Calculated properties

ordered Hg<sub>0.25</sub>Mg<sub>0.75</sub>Te [No. 38]
functional: PBEsol
lowest zone-center optical phonon frequency (negative if imaginary): 23.29 cm^-1

Zr3NbN2 [Amm2]
functional: PET-MAD-S 1.6 (machine-learned potential)
lowest zone-center optical phonon frequency (negative if imaginary): 82.25 cm^-1